Calculated properties

Compound & Space group & System & Theory & Density of states N(E) averaged over approximately E$_F$ ± 0.2 eV [states/eV per atom] \\
\hline
Ag2 Al1 Y3 & P$\bar{3}$m1 & (10$\bar{1}$0) face, 17.5 Å thick & HSE06 & 0.557 \\